formula; space group; functional; remark; ratio of bulk to shear moduli (K/G); longitudinal sound velocity v_L [km s⁻¹]; S-wave velocity V_S [km s⁻¹]; mean sound velocity v_m [km s⁻¹]; Debye temperature T_D [K]; minimal lattice thermal conductivity (k_min) [W/m-K]
RhAs2O6; C2/m; r²SCAN; -; 2.05; 6.83; 3.72; 4.14; 567; 1.7
Co3CrO8; C2/m; r²SCAN+U+rVV10; -; 1.99; 5.22; 2.86; 3.19; 440; 1.3
Zn2Ti3O8; C2/m; r²SCAN; -; 3.00; 7.00; 3.36; 3.78; 505; 1.5
Y3Mg3Zn8; Immm; r²SCAN; metallic, and in good metals electrons carry most of the heat; 1.95; 4.65; 2.57; 2.86; 319; 0.76
Ti2TaPt; Ama2; r²SCAN; metallic, and in good metals electrons carry most of the heat; 2.03; 5.16; 2.81; 3.14; 369; 0.93
C4H5CdN2O4P; P21/c; r²SCAN+rVV10; -; 2.02; 4.12; 2.25; 2.51; 339; 0.99
Cd5Se4S; P3m1; r²SCAN+rVV10; -; 3.88; 3.70; 1.62; 1.83; 180; 0.42
MnSc2TiO6; P21/c; r²SCAN+U; -; 1.63; 7.15; 4.15; 4.61; 620; 1.8